Calculated properties

TiAl (P4/mmm), L10 structure, in shear on (111) along [11-2], other stresses relaxed by r²SCAN (remark: run without spin, though a magnetic state lies lower at the highest stress) => volume change (at 1.4% shear strain) 0.0 %, volume change (at 3.5% shear strain) 0.0 %, volume change (at 7% shear strain) -0.1 %, volume change (at 10.5% shear strain) -0.1 %
cubic zirconium nitride (Fm-3m), under negative hydrostatic pressure by r²SCAN (remark: past the first instability in r2SCAN) => volume change (at 8% mean linear strain) 26.0 %, volume change (at 10% mean linear strain) 33.1 %, volume change (at 12% mean linear strain) 40.5 %, volume change (at 14% mean linear strain) 48.2 %, volume change (at 16% mean linear strain) 56.1 %, volume change (at 18% mean linear strain) 64.3 %
tetragonal niobium trialuminide (I4/mmm), D0₂₂, ideal tension in [101], relaxed transverse and shear stresses by r²SCAN => volume change (at 1% tensile strain) 0.7 %, volume change (at 2.5% tensile strain) 1.7 %, volume change (at 5% tensile strain) 3.5 %, volume change (at 7.5% tensile strain) 5.2 %, volume change (at 10% tensile strain) 6.9 %, volume change (at 12.5% tensile strain) 8.5 %
AlAs (F-43m), under a constant hydrostatic tension of 2 GPa, in shear on (111) along [11-2], other stresses relaxed, stress and strain counted from the hydrostatic state by r²SCAN => volume change (at 21% shear strain) -1.4 %, volume change (at 24.5% shear strain) -2.0 %, volume change (at 28% shear strain) -2.6 %, volume change (at 31.5% shear strain) -3.4 %, volume change (at 35% shear strain) -4.2 %, volume change (at 38.5% shear strain) -5.2 %
hexagonal tungsten carbide (P-6m2), WC structure, strained along the (0001) normal, in-plane lattice vectors fixed by r²SCAN => volume change (at 1.2% tensile strain) 1.2 %, volume change (at 3% tensile strain) 3.0 %, volume change (at 6% tensile strain) 6.0 %, volume change (at 9% tensile strain) 9.0 %, volume change (at 12% tensile strain) 12.0 %
Ga2O3 (R-3c), corundum-type structure, in tension along [0001], other stresses relaxed by r²SCAN (remark: past the first instability in r2SCAN) => volume change (at 12.5% tensile strain) 7.4 %, volume change (at 15% tensile strain) 9.2 %, volume change (at 17.5% tensile strain) 11.0 %, volume change (at 20% tensile strain) 13.8 %, volume change (at 21.2% tensile strain) 15.1 %, volume change (at 22.5% tensile strain) 17.5 %
cubic platinum dialuminide (Fm-3m), fluorite lattice, pulled along [110], free to deform laterally and in shear by r²SCAN (remark: past the first instability in r2SCAN) => volume change (at 17.5% tensile strain) 9.5 %
RhSi (P213), B20 structure, in tension along [100], other stresses relaxed by r²SCAN => volume change (at 6.2% tensile strain) 2.4 %, volume change (at 7.5% tensile strain) 3.1 %
ZrSi2 (Cmcm), C49 structure, axes c < a < b, in tension along [100], other stresses relaxed by r²SCAN => volume change (at 1% tensile strain) 0.4 %, volume change (at 2.5% tensile strain) 1.1 %, volume change (at 5% tensile strain) 2.3 %, volume change (at 7.5% tensile strain) 3.5 %
hexagonal germanium (P63/mmc), hexagonal-diamond structure, in tension along [0001], other stresses relaxed by r²SCAN => volume change (at 15% tensile strain) 12.8 %, volume change (at 17.5% tensile strain) 15.0 %, volume change (at 20% tensile strain) 17.1 %, volume change (at 22.5% tensile strain) 19.6 %
W (Im-3m), ordered alloy with Se on 1 of 16 W sites, neutral W15Se cell of symmetry Pm-3m, in tension along [100], other stresses relaxed by r²SCAN => volume change (at 15% tensile strain) 4.4 %, volume change (at 16.2% tensile strain) 4.5 %, volume change (at 17.5% tensile strain) 4.5 %
AlP (F-43m), in shear on (111) along [11-2], other stresses relaxed by r²SCAN => volume change (at 1.4% shear strain) 0.0 %, volume change (at 3.5% shear strain) 0.0 %, volume change (at 7% shear strain) -0.2 %, volume change (at 10.5% shear strain) -0.4 %, volume change (at 14% shear strain) -0.7 %, volume change (at 17.5% shear strain) -1.1 %
molybdenum (Im-3m), ordered alloy formed by replacing 1 out of every 16 Mo atoms with Ta, Mo15Ta cell in Pm-3m, no net charge, uniaxial-stress tension in [100], other stress components zero by r²SCAN => volume change (at 13.4% tensile strain) 5.5 %, volume change (at 15% tensile strain) 5.8 %, volume change (at 17.5% tensile strain) 5.9 %
cubic gallium antimonide (F-43m), strained along the (100) plane normal, no lateral cell relaxation by r²SCAN => volume change (at 36% tensile strain) 36.0 %, volume change (at 39% tensile strain) 39.0 %, volume change (at 42% tensile strain) 42.0 %
ruthenium (P63/mmc), ordered alloy formed by replacing 1 out of every 16 Ru atoms with Zr, charge-neutral Ru15Zr cell with P-6m2 symmetry, under [0001] uniaxial tensile stress, remaining stresses zero by r²SCAN (remark: run without spin, though a magnetic state lies lower at the highest stress) => volume change (at 11.2% tensile strain) 6.5 %, volume change (at 12.5% tensile strain) 7.2 %, volume change (at 15% tensile strain) 8.6 %
cubic zinc sulfide (F-43m), fully relaxed (111)[11-2] shear deformation by r²SCAN => volume change (at 42% shear strain) -5.3 %, volume change (at 45.5% shear strain) -6.0 %, volume change (at 49% shear strain) -6.8 %, volume change (at 52.5% shear strain) -7.7 %, volume change (at 56% shear strain) -8.6 %, volume change (at 59.5% shear strain) -10.0 %